Computed values

crystal & space group & case & functional & plasma energy ħω_p from σ$_1$(ω) below 0.5 eV in dynamical mean-field theory [eV] \\
\hline
B2 ScCo & - & double counting: fixed, bands: r2scan, kelvin: 600, wavelength: 5000 & r2SCAN+DMFT at 600 K with a fixed double counting, paramagnetic, from the conductivity under 0.5 eV & 4.45 \\
CaNbN2 & R-3m & double counting: following, bands: r2scan, kelvin: 600, wavelength: 633 & r2SCAN+DMFT at 600 K with a U on the anions, paramagnetic, from the conductivity under 0.5 eV & 4.36 \\